Simulation summary

Ge3Si2C (Cm)
functional: PET-OMAD-S (machine-learned potential)
remark: without LO-TO splitting
top optical phonon: 760 cm-1

zinc-blende AlP (F-43m), -1% biaxial strain in the (110) plane
functional: PBEsol
remark: without LO-TO splitting
top optical phonon: 443 cm-1
lab value: unstrained AlP (F-43m): zone-centre TO phonon = 13.2 THz

trigonal CdMnTe2 (P3m1)
functional: PET-OMat-S (machine-learned potential)
remark: not the ground state; without LO-TO splitting
top optical phonon: 176 cm-1

RbLaZr2S6 (P4/mmm)
functional: SevenNet-l3i5 (machine-learned potential)
remark: without LO-TO splitting
top optical phonon: 436 cm-1